Compound; Space group; System; Method; Remark; Result
reaction Al(CH3)2Cl* → Al(CH3)Cl* + CH3* on Al-terminated γ-TiAl(110) precovered with 17.5 Al per nm²; -; cell cross-section 1.37 nm^2; harmonic transition-state theory on optB88-vdW//rev-vdW-DF2; "the same calculation in rev-vdW-DF2 missed its lab check on clean surfaces' barriers; an adsorbed state may be short-lived; the barrier may be too high, as the path starts above the reactants' lowest state; may be too fast, as any rise to the separated fragments isn't counted"; "log10(k1/s⁻¹), forward step, T = 200 °C 5.7; log10(k1/s⁻¹), forward step, T = 300 °C 6.8; log10(k1/s⁻¹), forward step, T = 400 °C 7.6"
the sublimation CdI2(s) → CdI2(g); -; layered structure, space group P3m1, 13 formula units per primitive cell; rev-vdW-DF2; "this method missed its lab check on differences between like compounds; this functional's sublimation energies depend on the pseudopotentials"; "E_sub (no ZPE or thermal corrections) 137.7 kJ/mol; Δ_subH at 298 K (approximated by static Δ_subE − 2RT) 132.7 kJ/mol"
anatase TiO2; I41/amd; interstitial Cu, in the lowest form on its migration path; DFT (r2SCAN); not checked against measurements; "lowest eigenvalue of the elastic dipole tensor in charge state +1, with the Fermi level at the VBM (positive for lattice expansion) 7.6 eV; intermediate principal value of the force dipole tensor (elastic dipole, positive for dilation of the crystal) in the +1 charge state, EF at the valence band top 9.4 eV; maximum principal elastic dipole, charge +1, EF − E_VBM = 0 (positive for expansion) 9.4 eV"
the aqueous cleavage of the Si-N bond of Si(OSiH3)(NH2)2-NHSiH3 (a cluster model of silicon oxynitride) by two HF; -; 3 further explicit waters, etchant at 1 mol/L, its parts already together, associative path; LC-ωPBE-D3(BJ)/SMD//B3LYP-D4; this method missed its lab check; "complexation free energy at 25 °C (reactant complex minus separated reactants) -4.1 kJ/mol; G(TS1) − G(separated reactants) for Si–F formation at 25 °C 4.7 kJ/mol; free energy of intermediate 1 (adduct) at 25 °C with respect to the separated reactants -41.6 kJ/mol; relative Gibbs energy of TS2 (2 H transfers, 25 °C, separated reactants = 0) -41.0 kJ/mol; Gibbs free energy change from the separated reactants to the second intermediate, an adduct, at 25 °C -62.3 kJ/mol; free energy of the Si–O bond-forming transition state TS3 relative to the isolated reactants at 25 °C -40.7 kJ/mol"
cubic AlSb; F-43m; sheared along [1-10] on (111), cell otherwise free to relax; RPBE; the same calculation in r2SCAN missed its lab check; ideal shear strength (ISS) taken as the first peak in true stress 4.44 GPa
4H-SiC; P63mc; antisite C on the Si sublattice adjacent to a F atom occupying a C lattice site, 4H polytype, charge +2, spin 1/2, on the hexagonal site of Si and the quasi-cubic site of C, about Cs symmetry, nucleus: Si with 4 C at 1.88 to 1.93 Å, 3.03 Å from the atom with the most spin, mean of 2 alike; DD-PBE0 on HSE06 geometries; -; local spin population from Voronoi analysis 0.017 electrons
elementary step AlH(CH3)2* → AlH(CH3)* + CH3* over the Al termination of Al3Ta(110) in the presence of preadsorbed tantalum (17.9 atoms/nm²); -; cell cross-section 1.4 nm^2; harmonic transition-state theory on r²SCAN+rVV10//rev-vdW-DF2; "the same calculation in rev-vdW-DF2 missed its lab check on clean surfaces' barriers; the barrier may be too high, as the path starts above the reactants' lowest state; further bonds break past the saddle"; log10 of the fraction of gas-phase collisions with the surface that lead to reaction at 300 °C 0.0
reaction 2 Ni(CH2CHCH2)Cp(g) + 7 Al(CH3)3(g) + 17/2 H2(g) → Ni2Al3(s) + 2 Al(CH2CHCH2)(CH3)2(g) + 2 AlCp(g) + 17 CH4(g); -; -; ωB97M-V with measured sublimation enthalpies and rev-vdW-DF2's formation energy of the solid; this method missed its lab check; ΔHr at 298 K -13.71 eV
4-atom palladium nucleus on the clean distorted cubic TaN(100) surface; -; energetically best arrangement flat on the substrate; DFT-PBEsol; a soft, vacancy-free slab, unlike the real crystal; "shortest Pd-Pd distance in the cluster 2.68 angstrom; shortest bond length to surface N 2.14 angstrom; Q_Bader of the cluster -1.14 e; net Hirshfeld spin moment of the cluster 0.0 μB; adhesion energy relative to the free cluster frozen in its supported geometry (positive = bound) 9.03 eV"
the gas-phase silylation Cu(hfac)(cod) + SiH4 → Cu(SiH3)(cod) + Hhfac; -; Hhfac: hexafluoroacetylacetone (enol), cod: 1,5-cyclooctadiene, hfac: hexafluoroacetylacetonate; ωB97X-D3(BJ); -; "ΔSr(T = 298 K, P = 1 bar) 74.9 J/(mol K); ΔZPE of reaction 6.8 kJ/mol"
thermal ALD, Ni(CH2CHCH2)Cp/(CH3)3CNH2, Ni on Ni(111); -; doses: 10 Pa for 2 s then 100 Pa for 10 s, with 5 s purges; a mean-field microkinetic model on RPBE//rev-vdW-DF2 (worse than guessing on published processes); "this model missed its lab check; the model has no sink for the precursor's carbon, so any that stays limits growth; no growth of Ni; that may be false, as this functional puts deposition too far uphill"; "net Ni atom uptake per ALD cycle at 100 °C 0.00 atoms/nm²; net Ni atom uptake per ALD cycle at 200 °C 0.00 atoms/nm²; net Ni atom uptake per ALD cycle at 300 °C 0.00 atoms/nm²; net Ni atom uptake per ALD cycle at 400 °C 0.00 atoms/nm²"
amorphous In-Zn-O with In:Zn = 1:5; -; "Zn atom (bonded to 4 O; 3.56 Å from the defect) at an O vacancy with one H 2.6 Å away (charge +1; as H on metal; the missing O was bonded to 1 In and 3 Zn; the metals nearest to the vacant site are Zn at 2.4 Å, Zn at 2.6 Å, Zn at 2.7 Å, In at 2.9 Å and Zn at 3.1 Å)"; HSE06 on r²SCAN geometries; "such values missed their lab check; a learned potential made the glass; includes a lasting rearrangement of the glass"; C_Q(⁶⁷Zn) 14.6 MHz